Computed values

According to PBEsol, RhCr3N (P-4m2) has a largest atomic moment of 0.90 μB, a magnetisation of 0.03 T and a size of the spin polarisation at Fermi level of 10 %.
At the PBE level, Mn2NaO4 (C2/m) shows an energy of formation of -1.70 eV per atom.
According to optB86b-vdW, β-TeI (C2/m) has a density of 5.45 g/cm³ and an energy above competing phases of 8 meV/atom. When it is measured, the density is 5.56 g/cm³ (β, single crystal).
According to r2SCAN+rVV10, LuPbO2F (Pnma) has a net moment of 0.00 μB per atom.
At the r2SCAN+rVV10 level, RaIBr (F-43m) shows an energy of formation of -2.23 eV per atom.
According to r2SCAN+U, UBa2TlO6 (Fm-3m) has a largest atomic moment of 0.88 μB, a magnetisation of 0.00 T and a lead of parallel spins over the best other order of -3 meV per magnetic atom.
According to r2SCAN+rVV10, AgI (P6_3/mmc) has a density of 6.89 g/cm³, an energy above competing phases of 23 meV/atom and a cohesive energy of 2.56 eV/atom. Experimentally, AgI (iodyrite, P63mc) has a density of 5.68 g/cm³. Experimentally, AgI (phase not stated) has a cohesive energy of 2.348 eV per atom.
According to r²SCAN, Y4AsP2 (C2/c) has a net moment of 0.00 μB per atom.
At the r2SCAN+rVV10 level, Co5Se4I2 (P-4m2) shows a density of 5.39 g/cm³, an energy above competing phases of 26 meV/atom and a cohesive energy of 3.77 eV/atom.
According to r²SCAN, AlRu2Np (Fm-3m) has a net moment of 0.70 μB per atom.
At the r2SCAN+rVV10 level, Sr2BiH (P4/nmm) shows a volume of 27.8 Å³ per atom.
According to HISS, chalcopyrite AlCuSe2 (I-42d) has a computed band gap by HISS of 2.83 eV and a computed excess of the least direct gap over the band gap by HISS of 0.00 eV. As measured, AlCuSe2 (I-42d) has a band gap of 2.67 eV (chalcopyrite, 298 K).